Calculated properties

3C-carborundum [F4̄3m, No. 216], substitutional Cd impurity at the Si site (CdSi), defect charge +1, spin moment 3 μB, concentration 1·10²⁰ cm⁻³, neglecting scattering by free electrons and holes / HSE06 (partly with r2SCAN force constants) + T-matrix and Boltzmann transport (remark: the same calculation in r2SCAN missed its lab check on dopants that give free carriers; leaves out scattering by the defect's spin or reorientation; from a small supercell, whose images affect the defect strongly) / ⟨τph-def⁻¹⟩ at 2 THz (mass difference only): 0.75 ns⁻¹ / ⟨τph-def⁻¹⟩ at 3 THz (mass difference only): 5.8 ns⁻¹ / ⟨τph-def⁻¹⟩ at 4 THz (mass difference only): 39 ns⁻¹ / ⟨τph-def⁻¹⟩ at 6 THz (mass difference only): 340 ns⁻¹ / ⟨τph-def⁻¹⟩ at 8 THz (mass difference only): 85 ns⁻¹ / ⟨τph-def⁻¹⟩ at 12 THz (mass difference only): 59 ns⁻¹